First-principles data

2D NbOFCl (NbOI₂ prototype), F top / Cl bottom, in a form with the cell's two metals shifted opposite ways, on its own relaxed lattice by r²SCAN (remark: not checked against measurements) -> energy relative to the polar form -6.1 meV per 8-atom cell
reaction Al(CH3CH(CH2)CH3)(EtCp)* → Al(CH3CH(CH2)CH3)* + (EtCp)* on Al-terminated Ni2Al3(10-11) by harmonic transition-state theory on r2SCAN+rVV10//rev-vdW-DF2 (remark: the same calculation in rev-vdW-DF2 missed its lab check on barriers; no saddle, as the path falls straight to the products) -> log10 of the backward rate constant in s⁻¹ (300 °C, per site at unit coverages) 3.8